Formula & Space group & Method & Result \\
\hline
ZrAu & P4/nmm & r²SCAN & real part of the dielectric constant at a wavelength of 633 nm 10; ε2 at 633 nm 22 \\
LiLuPtPb & F-43m & HSE06 & calculated direct band gap 0.42 eV; calculated fundamental gap including spin–orbit effects 0.34 eV; calculated minimum vertical band gap in the presence of SOC 0.34 eV \\
Ag6 Ca1 Sc1 & C2/m & r²SCAN & ρλ along the worst axis 18.2 ×10⁻¹⁶ Ω m² \\
Hf1 Mg1 Zr1 & P4/nmm & r²SCAN & stiffness coefficient c11 136 GPa; stiffness coefficient c12 34.3 GPa; stiffness coefficient c13 55.3 GPa; stiffness coefficient c33 90.8 GPa; stiffness coefficient c44 58.3 GPa; stiffness coefficient c66 21.0 GPa \\
C6H4N4O3Zn & P21/c & r2SCAN+rVV10 & number of electrons in occupied 3d states per Zn atom 9.9; centre of gravity of the occupied Zn 3d states with respect to the top of the valence band -4.41 eV; number of electrons in occupied 2p states per C atom 2.7; centre of gravity of the occupied C 2p states with respect to the top of the valence band -5.13 eV; number of electrons in occupied 2p states per O atom 4.8; centre of gravity of the occupied O 2p states with respect to the top of the valence band -3.03 eV \\
O6 Pa1 Rh1 Sr2 & Fm-3m & r²SCAN & maximum oxygen nuclear quadrupole resonance (NQR) frequency 0.852 MHz \\
Ag3 Ga1 Sr2 Zn4 & P-4m2 & r²SCAN & stiffness coefficient c11 86.1 GPa; stiffness coefficient c12 32.0 GPa; stiffness coefficient c13 53.2 GPa; stiffness coefficient c33 76.9 GPa; stiffness coefficient c44 18.1 GPa; stiffness coefficient c66 7.5 GPa \\
Ca1 Rh3 Sn2 & P6mm & r²SCAN & N(EF) with SOC 0.46 per eV per atom \\